{"formula": "MgAs2O6", "sg": "#12", "xc": "AFQMC", "energy of cohesion [eV/atom]": 4.337}
{"formula": "ordered Na0.5Li0.5MgBN2", "sg": "#21", "xc": "AFQMC", "energy of cohesion [eV/atom]": 4.671}